Calculations on Al₄SbSe₃ [I4/mmm] with PBEsol yield a lowest Γ-point phonon frequency excluding acoustic modes (imaginary reported as negative) of 55.84 cm^-1.
With PBEsol, we obtain for MgSc2S4 [Fd-3m] (-1.5% uniaxial strain along [001]) a lowest Γ-point phonon frequency excluding acoustic modes (imaginary reported as negative) of 84.04 cm^-1, a direction-averaged optical dielectric constant of 6.627 and a direction-averaged n(0) of 2.574.
Calculations on Fe₇Ge₆Zr₄ [Im3̄m] with MACE-MPA-0 (machine-learned potential) yield a lowest Γ-point phonon frequency excluding acoustic modes (imaginary reported as negative) of 80.73 cm^-1.
Calculations on CsRbPdGe2 [P-6m2] with LDA yield a lowest Γ-point phonon frequency excluding acoustic modes (imaginary reported as negative) of 15.20 cm^-1.
Calculations on GeNb₂Ni₂Si [Pmc2₁] with PET-OMat-S (machine-learned potential) yield a lowest Γ-point phonon frequency excluding acoustic modes (imaginary reported as negative) of 95.41 cm^-1.
With PET-MAD-S 1.6 (machine-learned potential), we obtain for CuGe₂SSe₂ [P3m1] a lowest Γ-point phonon frequency excluding acoustic modes (imaginary reported as negative) of -98.32 cm^-1.
With MACE-MPA-0 (machine-learned potential), we obtain for Co₂MnNi₄Pd [Pmmm] a lowest Γ-point phonon frequency excluding acoustic modes (imaginary reported as negative) of 122.2 cm^-1.
Calculations on CdScAu [P-62m] with PBEsol yield a lowest Γ-point phonon frequency excluding acoustic modes (imaginary reported as negative) of 65.08 cm^-1.
With MACE-MPA-0 (machine-learned potential), we obtain for Pb2CuFeO3S [P4/nmm] a lowest Γ-point phonon frequency excluding acoustic modes (imaginary reported as negative) of -105.4 cm^-1.
With PBEsol, we obtain for NiO₃V [R3̄] (remark: doubtful) a lowest Γ-point phonon frequency excluding acoustic modes (imaginary reported as negative) of 180.4 cm^-1.
Calculations on SrCaIn2Al2Te8 [P422] with PET-MAD-S 1.6 (machine-learned potential) yield a lowest Γ-point phonon frequency excluding acoustic modes (imaginary reported as negative) of 48.71 cm^-1.
With LDA, we obtain for CoLaSn [P4/nmm] a lowest Γ-point phonon frequency excluding acoustic modes (imaginary reported as negative) of 54.61 cm^-1.
Calculations on Ag₄CoCu₄ [I4/mmm] with PBEsol (remark: not the ground state) yield a lowest Γ-point phonon frequency excluding acoustic modes (imaginary reported as negative) of 87.35 cm^-1.
Calculations on RuV₅ [P4/mmm] with SevenNet-0 (machine-learned potential) yield a lowest Γ-point phonon frequency excluding acoustic modes (imaginary reported as negative) of 71.38 cm^-1.
With SevenNet-l3i5 (machine-learned potential), we obtain for Ba₂O₉Sn₃Sr [Cmmm] a lowest Γ-point phonon frequency excluding acoustic modes (imaginary reported as negative) of 43.28 cm^-1.
Calculations on Al₅Co₂Pt [I4/mmm] with HSE06 yield a lowest Γ-point phonon frequency excluding acoustic modes (imaginary reported as negative) of 51.71 cm^-1.
With SevenNet-l3i5 (machine-learned potential), we obtain for La4ScSbSe2 [P2/m] (remark: doubtful: it relaxed to a cell whose proportions differ from the given one's by over 8%) a lowest Γ-point phonon frequency excluding acoustic modes (imaginary reported as negative) of -76.67 cm^-1.
With HSE06+D3(BJ), we obtain for C₄₆H₅₄Si₂ [P1̄] (remark: doubtful: the cell isn't fully relaxed) a lowest Γ-point phonon frequency excluding acoustic modes (imaginary reported as negative) of 28.31 cm^-1.
Calculations on MgIn2 [I4/mmm] (+1.5% uniaxial strain along [110]) with PBEsol yield a lowest Γ-point phonon frequency excluding acoustic modes (imaginary reported as negative) of 44.81 cm^-1.
With MACE-MPA-0 (machine-learned potential), we obtain for Y3Co7Au2 [R-3m] a lowest Γ-point phonon frequency excluding acoustic modes (imaginary reported as negative) of 33.93 cm^-1.
With PET-MAD-S 1.6 (machine-learned potential), we obtain for Hf3ZrN4 [Pm-3m] a lowest Γ-point phonon frequency excluding acoustic modes (imaginary reported as negative) of 113.5 cm^-1.
With HSE06, we obtain for VCu3 [Pm-3m] a lowest Γ-point phonon frequency excluding acoustic modes (imaginary reported as negative) of 151.4 cm^-1.
Calculations on C₄H₅BrN₂O [P1̄] with r2SCAN+D3(BJ) yield a lowest Γ-point phonon frequency excluding acoustic modes (imaginary reported as negative) of 33.44 cm^-1.
Calculations on Hg₂Mg₂STe₃ [P3m1] with PBEsol yield a lowest Γ-point phonon frequency excluding acoustic modes (imaginary reported as negative) of 16.63 cm^-1.
With MACE-MPA-0 (machine-learned potential), we obtain for S₅SnZn₄ [R3̄m] a lowest Γ-point phonon frequency excluding acoustic modes (imaginary reported as negative) of -60.86 cm^-1.
With AM05, we obtain for CCuPS [R3m] a lowest Γ-point phonon frequency excluding acoustic modes (imaginary reported as negative) of 22.57 cm^-1.
Calculations on Cu4NiCd [P4/mmm] with MACE-MPA-0 (machine-learned potential) (remark: doubtful: it relaxed to a cell whose proportions differ from the given one's by over 8%) yield a lowest Γ-point phonon frequency excluding acoustic modes (imaginary reported as negative) of 85.27 cm^-1.
With PBEsol, we obtain for MgNi2Al [P4/mmm] a lowest Γ-point phonon frequency excluding acoustic modes (imaginary reported as negative) of 171.2 cm^-1.
With PBEsol, we obtain for BeCd₃SeTe₃ [Amm2] a lowest Γ-point phonon frequency excluding acoustic modes (imaginary reported as negative) of 29.33 cm^-1.
Calculations on BiCl₆Cu₂Tl [R3̄] with SevenNet-0 (machine-learned potential) yield a lowest Γ-point phonon frequency excluding acoustic modes (imaginary reported as negative) of 20.87 cm^-1.
With PET-MAD-S 1.6 (machine-learned potential), we obtain for Au₄CaP₂ [R3̄m] a lowest Γ-point phonon frequency excluding acoustic modes (imaginary reported as negative) of -53.70 cm^-1.
Calculations on C₅H₅Br₂N [Pca2₁] with rVV10 yield a lowest Γ-point phonon frequency excluding acoustic modes (imaginary reported as negative) of 20.73 cm^-1.